Al on Ga's site next to a vacancy of Ga in wurtzite GaN (P63mc) (charge 0, spin 3/2, about Cs symmetry, nucleus: Ga with 4 N at 1.93 to 1.95 Å, 1.93 Å from the atom with the most spin, mean of 2 alike) was studied in HSE (remark: the isotropic part lacks core polarization), where its gallium-69 hyperfine parameter along the principal axis of weakest coupling equals -27.9 MHz, its intermediate-magnitude principal value of the ⁶⁹Ga hyperfine tensor equals -30.7 MHz and its largest-magnitude principal value of the ⁶⁹Ga hyperfine tensor equals -31.1 MHz.
Within HSE, substitutional Li on the Zn site complexed with substitutional Si on the Ga site in InGaZnO4 (P2/m) (Ga and Zn ordered in rows, charge +1, spin 1/2, about C1 symmetry, nucleus: Ga with 4 O at 1.84 to 1.87 Å, 2.66 Å from the atom with the most spin) (remark: the isotropic part lacks core polarization) is found to have a gallium-69 hyperfine parameter along the principal axis of weakest coupling of -31.0 MHz, an intermediate-magnitude principal value of the ⁶⁹Ga hyperfine tensor of -31.4 MHz and a largest-magnitude principal value of the ⁶⁹Ga hyperfine tensor of -31.9 MHz.
Substitutional Co on the Ga site in beta-Ga2O3 (charge +1, spin 1/2, on the Ga site with 6 O at a mean 2.00 Å, about Cs symmetry, nucleus: Ga with 4 O at 1.83 to 1.91 Å, 3.4 Å from the atom with the most spin, mean of 2 alike) was studied in HSE (remark: the isotropic part lacks core polarization), where its gallium-69 hyperfine parameter along the principal axis of weakest coupling equals 6.78 MHz, its intermediate-magnitude principal value of the ⁶⁹Ga hyperfine tensor equals 6.81 MHz and its largest-magnitude principal value of the ⁶⁹Ga hyperfine tensor equals 8.64 MHz.
Interstitial N in zinc-blende GaAs (F-43m) (charge 0, spin 1/2, about C2v symmetry, nucleus: Ga with 4 As at 2.46 to 2.49 Å, 6.28 Å from the atom with the most spin, mean of 2 alike) was studied in HSE (remark: the isotropic part lacks core polarization), where its gallium-69 hyperfine parameter along the principal axis of weakest coupling equals 24.6 MHz, its intermediate-magnitude principal value of the ⁶⁹Ga hyperfine tensor equals 24.6 MHz and its largest-magnitude principal value of the ⁶⁹Ga hyperfine tensor equals 31.0 MHz.
A gallium–phosphorus divacancy in GaP (charge +2, spin 1, about Cs symmetry, nucleus: Ga with 4 P at 2.35 to 2.37 Å, 4.43 Å from the atom with the most spin, mean of 2 alike) was studied in HSE (remark: the isotropic part lacks core polarization), where its gallium-69 hyperfine parameter along the principal axis of weakest coupling equals -20.2 MHz, its intermediate-magnitude principal value of the ⁶⁹Ga hyperfine tensor equals -22.0 MHz and its largest-magnitude principal value of the ⁶⁹Ga hyperfine tensor equals -23.3 MHz.
Substitutional Ga on the Si site complexed with substitutional N on the O site in α-quartz SiO2 (P3_221) (charge 0, spin 1, about C1 symmetry, nucleus: Ga with 3 O at 1.76 to 1.77 Å and 1 N at 2.00 Å, part of the defect, 2.0 Å from the atom with the most spin) was studied in HSE (remark: the isotropic part lacks core polarization), where its gallium-69 hyperfine parameter along the principal axis of weakest coupling equals -43.3 MHz, its intermediate-magnitude principal value of the ⁶⁹Ga hyperfine tensor equals -46.1 MHz and its largest-magnitude principal value of the ⁶⁹Ga hyperfine tensor equals -47.2 MHz.